[hybrid DFT (HSE06)] CaO (P63/mmc, hexagonal), +1.5% biaxial strain in the (0001) plane: calculated energy gap = 4.72 eV [experiment: unstrained CaO (rock-salt, Fm-3m): band gap 7.09 eV]